{"compound": "sphalerite-type CdSe", "method": "HSE06+D3", "C33 [GPa]": 68.1, "C44 [GPa]": 22.8, "C66 [GPa]": 22.8}
{"compound": "rock-salt YbSe", "space_group": "Fm-3m", "method": "PBE0", "C33 [GPa]": 120, "C44 [GPa]": 28.7, "C66 [GPa]": 28.7}